formula & space group & system & functional & remark & result \\
\hline
Co3CuAl2 & P3m1 & at 6 GPa & DFT-r2SCAN & doubtful & volume 12 Å³ per atom \\
ordered Cs$_2$Se$_{0.25}$S$_{0.25}$Te$_{0.5}$ & P2/m, monoclinic & - & DFT-r2SCAN & - & formation energy -1.2 eV per atom \\
Ir3CuAl6 & P3m1 & - & DFT-r2SCAN & - & volume 15 Å³ per atom \\
Cr-Au compound Cr$_3$Au$_5$ & Cmmm & 6 GPa & DFT-r2SCAN & not the ground state & density of states within about 0.2 eV of the Fermi level 0.474 states/eV per atom; spin polarisation near the Fermi level 32.99 %; largest spin moment on one atom 3.886 μB \\
hafnium bismuth antimonide (HfBi$_2$Sb) & Cmc2$_1$ & - & DFT-PBEsol & - & elastic Debye temperature 203.6 K \\
molybdenum vanadium carbide (MoV$_2$C) & Cmcm & - & PET-OMat-S (machine-learned potential) & - & bulk modulus 274 GPa \\
FePb$_2$SeTe$_2$ & C2/m & - & DFT-HSE06 & - & largest spin moment on one atom 3.438 μB \\
chromium aluminum indium selenide (Cr$_2$AlInSe$_6$) & Cm & FM spin arrangement & rev-vdW-DF2 & - & volume 23 Å³ per atom \\
PbMgSn$_3$Se$_2$Te$_3$ & Amm2 & (001)-plane biaxial strain: -1% & DFT-PBEsol & - & mean in-plane stress, positive in tension -1.487 GPa \\
nickel antimonide (Ni$_3$Sb$_2$) & Ibam & (001)-plane biaxial strain: -1% & r2SCAN+SOC & - & calculated band gap 0.0 eV \\
C18H8Se4 & P21/c & - & rVV10 & without LO-TO splitting & highest zone-center phonon frequency 3145 cm⁻¹ \\
Zr$_4$BN$_3$ & Pm-3m & 6 GPa & OFR2 & - & volume 12 Å³ per atom \\
MgCd$_4$S$_3$Te$_2$ & R3m & uniaxial [0001] strain of +3% & DFT-PBEsol & - & energy relative to the unstrained cell 4.572 meV/atom; uniaxial stress, positive in tension 1.861 GPa \\
yttrium scandium indium nitride (YSc$_2$In$_2$N$_5$) & R3m & uniaxial [0001] strain of +1.5% & PET-OMAD-S (machine-learned potential) & - & energy relative to the unstrained cell 2.504 meV/atom; uniaxial stress, positive in tension 4.374 GPa \\
LaYH$_2$I$_4$ & C2/m & at the lattice parameters of LaScH$_2$I$_4$ & HSE06+D3(BJ) & - & calculated band gap 3.5 eV \\
Sn$_6$GeSi$_5$ & P3m1 & - & PET-MAD-S 1.6+D3(BJ) (machine-learned potential) & - & volume 27 Å³ per atom \\